Relaxed structures from a DFT study of the gas-phase oxidative addition Ir(Me-amd)(CO)2 + CH3OH → IrH(Me-amd)(CH3O)(CO)2; Me-amd: N,N'-dimethylacetamidinate

They can include metastable forms and fragments. Learned potentials proposed many of the starting structures.

A free molecule (7 C, 13 H, 1 Ir, 2 N and 3 O atoms, singlet), relaxed in ωB97X-D3(BJ):
26
pbc="F F F"
Ir 0.128 0.446 -1.35
C -2.418 -0.51 0.295
H -3.107 -0.333 -0.544
H -2.416 0.389 0.937
H -2.812 -1.358 0.88
N -1.101 -0.79 -0.228
C -0.096 -1.279 0.506
C -0.273 -1.913 1.852
H -1.199 -2.501 1.89
H 0.573 -2.565 2.105
H -0.338 -1.115 2.609
N 1.05 -1.05 -0.103
C 2.349 -1.156 0.514
H 2.416 -2.016 1.202
H 2.591 -0.239 1.079
H 3.114 -1.293 -0.265
C -0.166 2.822 0.386
H 0.392 3.47 -0.323
H -0.005 3.234 1.4
H -1.243 2.935 0.145
O 0.26 1.49 0.365
C -0.112 -0.64 -2.875
O -0.3 -1.293 -3.79
C 1.44 1.558 -2.148
O 2.226 2.246 -2.599
H -0.954 1.462 -1.938

The reactants' complex (7 C, 13 H, 1 Ir, 2 N and 3 O atoms, singlet), relaxed in ωB97X-D3(BJ):
26
pbc="F F F"
Ir -1.059 1.18 -0.985
C -2.378 -0.969 1.097
H -2.553 -1.043 2.183
H -1.93 -1.918 0.75
H -3.357 -0.856 0.612
N -1.557 0.176 0.767
C -0.354 0.394 1.293
C 0.258 -0.399 2.402
H 0.995 0.194 2.959
H 0.771 -1.265 1.952
H -0.508 -0.77 3.096
N 0.256 1.367 0.617
C 1.66 1.679 0.765
H 1.894 2.565 0.159
H 1.916 1.917 1.811
H 2.311 0.851 0.429
C -2.448 0.72 -2.133
O -3.317 0.405 -2.813
C -0.209 2.149 -2.326
O 0.359 2.737 -3.13
C 1.854 -1.625 -1.723
H 2.341 -0.634 -1.778
H 2.598 -2.356 -1.371
H 1.539 -1.916 -2.741
O 0.773 -1.637 -0.806
H 0.146 -0.948 -1.085
